Computed values

We ran r2SCAN on Nb3N2 (space group R-3c) and found that its total magnetic moment per atom is 0.00 Bohr magnetons per atom.

We ran r²SCAN+rVV10 on ordered ScSe0.2S0.8 (space group R-3m) and found that its total magnetic moment per atom is 0.00 Bohr magnetons per atom.

We ran r2SCAN on ordered PdSe0.5S0.5 (space group P-4m2) and found that its total magnetic moment per atom is 0.00 Bohr magnetons per atom.

When Cu23Ag17 (space group P1) is calculated with r2SCAN, the total magnetic moment per atom is 0.00 Bohr magnetons per atom.

We ran r2SCAN on CaMgAl (space group Imma) and found that its total magnetic moment per atom is 0.00 Bohr magnetons per atom.

We ran r2SCAN on Li2LaCu9 (space group R-3m) and found that its total magnetic moment per atom is 0.00 Bohr magnetons per atom.

We ran r²SCANh on CoIn8Ga7Sb16 (space group I-42m) and found that its total magnetic moment per atom is 0.08 Bohr magnetons per atom.

We ran r²SCAN+rVV10 on TiV2O4 (space group Cmmm) and found that its total magnetic moment per atom is 0.00 Bohr magnetons per atom.